Calculated properties

Ca2PtAl3 [P63/mmc], Al_Pt⁰, simulation box of 36 atoms; LDA; density of states within about 0.4 eV of the Fermi energy 0.383 states/eV per atom
Na2AgSbCl6 [R3], Mg_Ag, 1 out of 4; BEEF-vdW (remark: doubtful: it includes the strain energy of another functional's geometry); ΔE_sub -1.6 eV
Ta2Nb5 [R-3m], (10-11) surface, 7.9 Å slab; LDA; density of states within about 0.2 eV of the Fermi energy 1.307 states/eV per atom
MgCd4Se5 [Cm]; vdW-DF3-opt2; average electron effective mass 0.08 m_e
ScHf5C6 [C2/m]; PET-OMat-S (machine-learned potential); frequency of the lowest Γ-point optical mode (negative values denote imaginary frequencies) 129.5 1/cm
Co5Si [P4/mmm]; r2SCAN; density of states within about 0.2 eV of the Fermi energy 0.561 states/eV per atom; electron spin polarization in an energy window around EF -47.21 %; largest local spin magnetic moment μ_spin 1.969 μB
Co3Pt2Ni4 [C2/m], (1 1 0) surface, 9.7 Å slab; PBEsol; theoretical band gap Eg 0.0 eV
PtAu3In2 [C2/m], (1 0 0) surface, 19.0 Å slab; PET-OMAD-S (machine-learned potential); surface energy per unit area 1.1 J/m2
V3C2 [Cmcm]; PBEsol (remark: without LO-TO splitting); highest phonon wavenumber at q = 0 (without LO–TO splitting) 801 1/cm
TiV3 [Fm-3m], Hf_Ti, 1 out of 8; OFR2 (remark: doubtful: it includes the strain energy of another functional's geometry); ΔE_sub 0.4 eV
Cd2HgS2Se [Imm2]; HSE06; theoretical band gap Eg 1.1 eV
CsRbPdH4 [I-4m2]; HSE06; bulk modulus B0 12 GPa